Computed values

beta-ferrous sulfate was studied in vdW-DF2, where its spin moment of Fe equals 3.31 μB. Measurements on FeSO4 (orthorhombic, Cmcm) find an ordered moment of 4.1 μB (for Fe, 4.2 K).